DFT results

We ran r2SCAN+rVV10 on the band of the O-H stretch of weakly hydrogen-bonded OH bonded to Si (the lower in wavenumber of 2 such; one mode per cell) at the reacting site before the step O-H* + Hf(OEt)4 → O-Hf(OEt)3* + EtOH on α-cristobalite SiO2(101) slab bearing 4.9 single silanols (≡Si-OH) per square nanometer of surface (lateral cell size 1.6 nm²) (remark: such values missed their lab check in r2SCAN+rVV10; rough for a hydrogen-bonded group) and found that its fundamental frequency in the Morse oscillator model is 3500 cm-1.